| Formula | System | Functional | Remark | Ionization potential [eV] |
|---|---|---|---|---|
| PtSSe | sheet, two layers, turned 180°, Se over Se | rSCAN | doubtful | 6.21 |